compound	symmetry	system	method	result
Pt8PdAl2	C2/m	(001) surface, 5.9 Å film	vdW-DF3-opt2	work function 5.24 eV
AlInAu<sub>3</sub>	#11	-	PET-MAD-S 1.6 (machine-learned potential)	bulk modulus 91 GPa